Computed values

mTASK run on BaLaAu2Sn2 (space group P-3m1), +0.5% uniaxial strain parallel to [0001] finished: density of states within about 0.2 eV of the Fermi energy = 0.594 states/eV per atom
r2SCAN+D3(BJ) run on ordered GaTe0.5S0.5 (space group P-3m1) (remark: without LO-TO splitting) finished: highest Γ-point phonon frequency = 313 cm⁻¹
MS-PBEl run on CaIrRhO6 (space group P312), cell parameters taken from BaIrRhO6 finished: net spin moment = 0.23 Bohr magnetons per atom
MACE-MPA-0+D3(BJ) (machine-learned potential) run on In2Br4ICl (space group Cm), on the lattice of Sc2Br4ICl finished: lowest Γ-point phonon frequency excluding acoustic modes (imaginary reported as negative) = 46.85 cm⁻¹